Formula & System & Method & Shortest O–Si bond [Å] & Longest O–Si bond [Å] \\
\hline
α-cristobalite SiO2(101) with 4.9 F per nm² & surface O atom (bonded to 2 Si; 2.5 Å below the surface's top heavy atom; one of 16 alike) & r²SCAN+rVV10 & 1.61 & 1.62 \\